DFT results

Formula	Symmetry	Method	Remark	ΔE<sub>mix</sub> vs. F-43m Fe<sub>2</sub>CoSi and F-43m Fe<sub>2</sub>NiSi [meV per atom]
Fe<sub>6</sub>CoNi<sub>2</sub>Si<sub>3</sub>	No. 44	HSE12	doubtful: the reference from which the result counts may be unsound	14.60